When interstitial O at the coincidence interface of tetragonal MoSi2(110) with Ru(0001) (1 solute per 1.24 nm², 7:19 surface unit cell match, twist angle 4.2°, Ru strain 1.6% and 1.3%) is calculated with r2SCAN meta-GGA (remark: this method missed its lab check; an idealized interface, with no sites tried inside the Ru; the conductor would break within itself first), the Rice-Wang change in cleavage work per impurity atom (negative when embrittling), impurity left on the MoSi2 side of the cleaved interface is -3.12 eV and the W_sep(segregated) − W_sep(clean) per unit area, solute on the MoSi2 fracture surface is -0.40 J/m^2.

We ran DFT (PBEsol) on S substituting for Al at the coincidence interface of Al-terminated θ-CuAl2(001) with TiN(001) (solute coverage 1 atom per 0.72 nm², 1:4 coincidence cell, 0° rotation, TiN strained 0.3% and 0.3%) (remark: the same calculation in r2SCAN missed its lab check; an idealized interface, with no sites tried inside the TiN) and found that its Rice-Wang change in cleavage work per impurity atom (negative when embrittling), impurity left on the CuAl2 side of the cleaved interface is -1.63 eV.

When Ti at the fcc Cu Σ7(111) twist grain boundary (1 solute atom per 1.16 nm²) is calculated with r2SCAN meta-GGA (remark: only its sign was checked against measurements), the change in ideal work of separation per segregant atom, Rice-Wang thermodynamic model, segregant at its most favourable site on either fracture surface (negative if embrittling) is 0.05 eV and the Δ(2γ_int), solute at its most stable site on either fracture surface is 0.01 J/m^2.

When Cl substituting for Ru at the coincidence interface of RuAl(110) with Ti(0001) (one solute atom per 1.26 nm², matched at 10:18 surface cells, rotated by 5.3°, Ti strained by -2.2% and -4.2%) is calculated with r2SCAN meta-GGA (remark: this method missed its lab check; an idealized interface, with no sites tried inside the Ti; a lower structure may exist; a lower, rearranged form isn't counted; the conductor would break within itself first), the change in Griffith work of interfacial separation per solute atom (Rice-Wang, negative if embrittling), solute on the titanium fracture surface is -4.50 eV and the change in the Griffith work of interfacial separation due to the solute (solute on the Ti fracture surface) is -0.57 J/m^2.

When interfacial Nb in Mo(110)/bcc Ta(110) matched in a coincidence cell (1 solute per 0.63 nm², 9:8 surface unit cell match, twist angle 19.5°, Ta strain 1.1% and 1.1%) is calculated with DFT (PBEsol) (remark: the same calculation in r2SCAN missed its lab check; an idealized interface, with no sites tried inside the Ta; an atom of the conductor has entered the other material), the change in Griffith work of interfacial separation per solute atom (Rice-Wang, negative if embrittling), solute on the tantalum fracture surface is 1.68 eV.

We ran RPBE on Mn at the Σ5 (001) twist grain boundary in fcc Rh (1 solute atom per 0.72 nm²) (remark: only its sign in r2SCAN was checked against measurements) and found that its change in ideal work of separation per segregant atom, Rice-Wang thermodynamic model, segregant at its most favourable site on either fracture surface (negative if embrittling) is -0.02 eV.

We ran r2SCAN meta-GGA on P at the Rh(111)/TiN(111) coincidence interface with Ti-terminated TiN (solute coverage 1 atom per 1.00 nm², 16:13 coincidence cell, 13.9° rotation, TiN strained -0.4% and -0.4%) (remark: this method missed its lab check; an idealized interface, with no sites tried inside the TiN; the conductor would break within itself first) and found that its change in Griffith work of interfacial separation per solute atom (Rice-Wang, negative if embrittling), solute on the rhodium fracture surface is -1.26 eV and its change in the Griffith work of interfacial separation due to the solute (solute on the Rh fracture surface) is -0.20 J/m^2.

When the N atom at the coherent Ir/Ru interface with Ir(111) ∥ Ru(0001) (1 solute per 0.77 nm², 1:1 surface unit cell match, twist angle 0°, Ru strain 0.5% and 0.5%) is calculated with DFT (PBEsol) (remark: the same calculation in r2SCAN missed its lab check; an idealized interface, with no sites tried inside the Ru; the conductor would break within itself first), the change in Griffith work of interfacial separation per solute atom (Rice-Wang, negative if embrittling), solute on the iridium fracture surface is -2.44 eV.

When S at the symmetric Σ17 [001] tilt grain boundary with (530) boundary plane in bcc Mo (1 solute atom per 0.87 nm²) is calculated with DFT (PBEsol) (remark: only its sign in r2SCAN was checked against measurements), the change in ideal work of separation per segregant atom, Rice-Wang thermodynamic model, segregant at its most favourable site on either fracture surface (negative if embrittling) is -2.12 eV.

When P replacing Al at the coincidence interface of RhAl(110) with O-terminated α-quartz SiO2(0001) (solute coverage 1 atom per 1.25 nm², 10:6 coincidence cell, 0° rotation, SiO2 strained 0.9% and -1.1%) is calculated with DFT (PBEsol) (remark: the same calculation in r2SCAN missed its lab check; an idealized interface, with no sites tried inside the SiO2; the partner has distorted; the conductor would break within itself first; the fracture surfaces are metastable; the bare oxygen-rich face may have a lower form), the Rice-Wang change in cleavage work per impurity atom (negative when embrittling), impurity left on the RhAl side of the cleaved interface is -1.65 eV.

When interstitial F at the coincidence interface of tetragonal MoSi2(110) with β-Si3N4(0001) (solute coverage 1 atom per 0.53 nm², 3:1 coincidence cell, 29.9° rotation, Si3N4 strained 3.1% and 2.8%) is calculated with r2SCAN meta-GGA (remark: this method missed its lab check; an idealized interface, with no sites tried inside the Si3N4; the fracture surfaces are metastable), the Rice-Wang change in cleavage work per impurity atom (negative when embrittling), impurity left on the MoSi2 side of the cleaved interface is -1.09 eV and the W_sep(segregated) − W_sep(clean) per unit area, solute on the MoSi2 fracture surface is -0.33 J/m^2.

When interstitial F at the coincidence interface of Si-terminated NiSi2(111) with Ti-terminated TiN(111) (one solute atom per 0.88 nm², matched at 7:12 surface cells, rotated by 10.9°, TiN strained by -2.8% and -2.8%) is calculated with DFT (PBEsol) (remark: the same calculation in r2SCAN missed its lab check; an idealized interface, with no sites tried inside the TiN; the conductor would break within itself first), the Rice-Wang change in cleavage work per impurity atom (negative when embrittling), impurity left on the NiSi2 side of the cleaved interface is -1.57 eV.

When Ir(C) Σ11 (113)/[1-10] symmetric tilt grain boundary, fcc Ir host with C at the boundary (1 solute atom per 0.86 nm²) is calculated with r2SCAN meta-GGA (remark: only its sign was checked against measurements), the change in ideal work of separation per segregant atom, Rice-Wang thermodynamic model, segregant at its most favourable site on either fracture surface (negative if embrittling) is -1.77 eV and the Δ(2γ_int), solute at its most stable site on either fracture surface is -0.33 J/m^2.

We ran r2SCAN meta-GGA on Ag at the coincidence-site interface formed by joining Cu(111) to Ru(0001) (1 solute per 0.72 nm², 13:12 surface unit cell match, twist angle 16.1°, Ru strain -2.7% and -2.7%) (remark: this method missed its lab check; an idealized interface, with no sites tried inside the Ru; the conductor would break within itself first) and found that its change in Griffith work of interfacial separation per solute atom (Rice-Wang, negative if embrittling), solute on the ruthenium fracture surface is -0.27 eV and its change in the Griffith work of interfacial separation due to the solute (solute on the Ru fracture surface) is -0.06 J/m^2.

We ran r2SCAN meta-GGA on interfacial Ni at coincident Mo(001)/TiN(001) (solute coverage 1 atom per 0.79 nm², 8:9 coincidence cell, 45° rotation, TiN strained -0.7% and -0.7%) (remark: this method missed its lab check; an idealized interface, with no sites tried inside the TiN) and found that its Rice-Wang change in cleavage work per impurity atom (negative when embrittling), impurity left on the TiN side of the cleaved interface is 3.98 eV and its W_sep(segregated) − W_sep(clean) per unit area, solute on the TiN fracture surface is 0.80 J/m^2.

We ran r2SCAN meta-GGA on S substituting for Al at the metastable form of the coincidence interface of NiAl(110) with N-terminated wurtzite AlN(000-1) (solute coverage 1 atom per 0.93 nm², 8:11 coincidence cell, 12.4° rotation, AlN strained 3.7% and -2.7%) (remark: this method missed its lab check; an idealized interface, with no sites tried inside the AlN; the clean interface may be only metastable; the conductor would break within itself first; the fracture surfaces are metastable) and found that its Rice-Wang change in cleavage work per impurity atom (negative when embrittling), impurity left on the NiAl side of the cleaved interface is -1.49 eV and its W_sep(segregated) − W_sep(clean) per unit area, solute on the NiAl fracture surface is -0.26 J/m^2.

We ran r2SCAN meta-GGA on S on the Al sublattice at the Σ5 (310)[001] symmetric tilt GB of Cu3Au-type Al3Sc (1 solute atom per 1.06 nm²) (remark: not checked against measurements) and found that its change in ideal work of separation per segregant atom, Rice-Wang thermodynamic model, segregant at its most favourable site on either fracture surface (negative if embrittling) is -1.20 eV, its Δ(2γ_int), solute at its most stable site on either fracture surface is -0.18 J/m^2 and its free surface segregation energy E_seg (bulk Al3Sc substitutional reference, solute in its lowest-energy site on either fracture surface, exothermic negative) is -3.13 eV.

When boron at the coincidence-lattice interface of ruthenium (0001) with the titanium-terminated (111) face of TiN (solute coverage 1 atom per 1.01 nm², 16:13 coincidence cell, 13.9° rotation, TiN strained 0.3% and 0.3%) is calculated with r2SCAN meta-GGA (remark: this method missed its lab check; an idealized interface, with no sites tried inside the TiN; the conductor would break within itself first), the change in Griffith work of interfacial separation per solute atom (Rice-Wang, negative if embrittling), solute on the ruthenium fracture surface is -0.12 eV and the change in the Griffith work of interfacial separation due to the solute (solute on the Ru fracture surface) is -0.02 J/m^2.

We ran r2SCAN meta-GGA on C at the Ir(111)/TiN(111) coincidence interface with N-terminated TiN (solute coverage 1 atom per 1.02 nm², 16:13 coincidence cell, 13.9° rotation, TiN strained 0.8% and 0.8%) (remark: this method missed its lab check; an idealized interface, with no sites tried inside the TiN) and found that its Rice-Wang change in cleavage work per impurity atom (negative when embrittling), impurity left on the TiN side of the cleaved interface is -0.11 eV and its W_sep(segregated) − W_sep(clean) per unit area, solute on the TiN fracture surface is -0.02 J/m^2.

We ran r2SCAN meta-GGA on Sb on the Si site at the (112)[1-10] symmetric tilt grain boundary in C11b MoSi2 (1 solute atom per 0.82 nm²) (remark: not checked against measurements) and found that its change in ideal work of separation per segregant atom, Rice-Wang thermodynamic model, segregant at its most favourable site on either fracture surface (negative if embrittling) is -2.00 eV, its Δ(2γ_int), solute at its most stable site on either fracture surface is -0.39 J/m^2 and its free surface segregation energy E_seg (bulk MoSi2 substitutional reference, solute in its lowest-energy site on either fracture surface, exothermic negative) is -2.90 eV.

We ran r2SCAN meta-GGA on Si segregant at the Ta-terminated Ir(111)/WC-type TaN(0001) coincidence interface (solute coverage 1 atom per 1.02 nm², 16:13 coincidence cell, 13.9° rotation, TaN strained 2.7% and 2.7%) (remark: this method missed its lab check; an idealized interface, with no sites tried inside the TaN; the host has moments that may be an artifact; the conductor would break within itself first) and found that its change in Griffith work of interfacial separation per solute atom (Rice-Wang, negative if embrittling), solute on the iridium fracture surface is -0.77 eV and its change in the Griffith work of interfacial separation due to the solute (solute on the Ir fracture surface) is -0.12 J/m^2.

We ran DFT (PBEsol) on Cu solute at the (20-21)[1-210] symmetrical tilt grain boundary in hcp Ru (1 solute atom per 0.72 nm²) (remark: only its sign in r2SCAN was checked against measurements) and found that its change in ideal work of separation per segregant atom, Rice-Wang thermodynamic model, segregant at its most favourable site on either fracture surface (negative if embrittling) is -0.72 eV.

We ran RPBE on F at the coincidence interface of Rh(111) with O-terminated α-quartz SiO2(0001) (one solute atom per 0.81 nm², matched at 13:4 surface cells, rotated by 13.9°, SiO2 strained by -1.5% and -1.5%) (remark: the same calculation in r2SCAN missed its lab check; an idealized interface, with no sites tried inside the SiO2; a lower, rearranged form isn't counted; the fracture surfaces are metastable; the bare oxygen-rich face may have a lower form) and found that its change in Griffith work of interfacial separation per solute atom (Rice-Wang, negative if embrittling), solute on the rhodium fracture surface is -2.00 eV.

When interstitial H in the coincidence interface between Ta-terminated WC-type TaN(0001) and Si-terminated NiSi2(111) (solute coverage 1 atom per 0.88 nm², 7:12 coincidence cell, 10.9° rotation, TaN strained -1% and -1%) is calculated with RPBE (remark: the same calculation in r2SCAN missed its lab check; an idealized interface, with no sites tried inside the TaN; the conductor would break within itself first), the Rice-Wang change in cleavage work per impurity atom (negative when embrittling), impurity left on the TaN side of the cleaved interface is -1.08 eV.